Simulation summary

formula  space group  functional  density of states within about 0.2 eV of the Fermi level [states/eV per atom]  largest spin moment on one atom [μB]
Mn2AgSnTe4  I-42m  DFT-LDA  0.512  4.341